First-principles data

compound & symmetry & system & functional & remark & energy of formation [eV] \\
\hline
trigonal CsC & #157 & neutral C interstitial, 36-atom cell, C-rich & LDA & doubtful: it includes the strain energy of another functional's geometry & 0.6 \\
tetragonal Pt$_{5}$CrP & #123 & neutral Pt vacancy (11-fold site), 28-atom cell, from the pure elements & N12 & doubtful: it includes the strain energy of another functional's geometry & 1.5 \\